Calculated properties

Task: estimate the DFT (PBE) result for Cu2PbO2 (space group No. 15) (-0.75% (001) biaxial strain) (remark: doubtful).
Answer: hole mass (harmonic mean over directions) 1.524 m_e

Task: estimate the DFT (PBEsol) result for HfMo5N6 (space group C2/m).
Answer: mean distance from the Hf site to its 6 nearest neighbours 2.199 Å

Task: estimate the DFT (PBE) result for hexagonal FeSn (remark: not the ground state).
Answer: formation energy -0.01 eV per atom

Q: What does DFT (r2SCAN) give for GaAlAsSb (space group No. 25) (remark: doubtful: it includes the strain energy of another functional's geometry)?
A: The formation energy is -0.35 eV per atom.

Task: estimate the DFT (PBE) result for Mn3Ni9Ga4 (space group No. 123) ((001)-plane biaxial strain: +1.6%, cell clamped out of plane).
Answer: mean distance to the nearest neighbour 2.540 Å, shortest distance from Ga to its first shell of neighbours 2.538 Å and longest distance from Ga to its first shell of neighbours 2.729 Å

Task: estimate the DFT (PBEsol) result for Ti2MoNiSi4 (space group Pm).
Answer: density of states within about 0.2 eV of the Fermi level 0.388 states/eV per atom

Q: What does DFT (r2SCAN) give for MgZn5O6 (space group No. 156)?
A: The formation energy is -1.84 eV per atom.

Task: estimate the DFT (PBEsol) result for PdNi (space group No. 166).
Answer: volume 12.7 Å³ per atom

Q: What does Stillinger-Weber (force field) give for a two-dimensional crystal of MoW2S6 (remark: without LO-TO splitting)?
A: The highest zone-center phonon frequency is 495 cm⁻¹.

Task: estimate the DFT-LDA result for MnFe2Pd3 (space group No. 123).
Answer: net magnetic moment 1.73 μB per atom

Q: What does PET-MAD-S 1.6 (machine-learned potential) give for RuPt (space group R-3m) (+0.5% biaxial strain in the (0001) plane)?
A: The lowest optical phonon at the zone centre (negative if imaginary) is 120.8 cm⁻¹.

Q: What does PET-OMat-S (machine-learned potential) give for Ba2TiMnO6 (space group No. 123) (remark: not the ground state)?
A: The volume is 13.0 Å³ per atom.